PBEsol gives rhombohedral Co₂CuSn₄ (101̄1) (R3̄m) (film thickness 3.5 Å) a surface energy of 1.01 J/m2.

HSE12 predicts that cubic Mn₂FeGa (110) (Fm3̄m) (film thickness 4.1 Å) (remark: doubtful) has a work function of 4.47 eV.

r²SCAN predicts that a Li_Ag center (5-fold site) in trigonal Ag₂HPO₄ (silver hydrogen phosphate) (P3₁12) (substituted fraction x = 1/6) has a substitution energy of -3.39 eV.

HSE06 gives a (110) film of Pd₃Te (around 14 Å in thickness) a work function of 4.65 eV.

PBEsol predicts that alpha-TeVO₄ (P2₁/c) has a net moment of 0.17 μB/atom.

r²SCAN gives orthorhombic In₂Al (Fddd) a density of states within about 0.4 eV of the Fermi level of 0.423 states/eV per atom.

r²SCAN gives a neutral Ca-on-Pd antisite in Ca6Pd2Ge (P31m) (27-atom cell) a density of states within about 0.4 eV of the Fermi level of 0.598 states/eV per atom.

PBEsol predicts that a neutral N interstitial in Y2Nb2C3 (P-1) (35-atom cell, from the pure elements) has a defect formation energy of -2.68 eV.

HSE06 gives a neutral Rbᵢ center in rhombohedral RbCrSe₂ (R3̄m) (28-atom host supercell) a calculated widest gap near the Fermi level of 1.479 eV, a calculated gap between filled and empty levels of 0.079 eV, a net spin moment of the cell of 22 μB and a largest spin moment on one atom of 3.398 μB.

mBEEF predicts that monoclinic As₂Sb₂TeSe₂ (Pm) has a calculated band gap of 0.00 eV.

PBEsol+DMFT predicts that a W_Ti center (7-fold site) in tetragonal Ti₅Se₄ (I4/m) (substituted fraction x = 1/15) has a largest lasting moment of a d shell in the paramagnet of 0.216 μB and a largest instantaneous moment of a d shell of 1.650 μB.

PBEsol gives InGaAl2P2Sb2 (Cm) a volume of 25.6 Å³/atom.

PBEsol gives a P_S center (4-fold site) in orthorhombic Sc₃S₄ (Cmmm) (with 6.25% phosphorus) a density of states within about 0.4 eV of the Fermi level of 0.226 states/eV per atom.

TM predicts that hexagonal Y₃NiPtAg₃ (P6̄2c) (remark: doubtful: it includes the strain energy of another functional's geometry) has an energy of mixing from Y3Pt2Ag3 and Y3Ni2Ag3 in the P-62m structure of 5.629 meV/atom.

HISS gives the (100) surface of SrMg4 (I4/m) (10.8 Å film) (remark: doubtful: the cells may differ in a second way, such as a distortion that only some of them made, so their differences needn't come from the stated change) a density of states within about 0.2 eV of the Fermi level of 0.511 states/eV per atom.

MGGAC predicts that a (101) film of Mg₅Y (t_film ≈ 13 Å, surface ∥ parent {301}_tet, Cd replacing the outermost Mg) has a work function of 3.78 eV.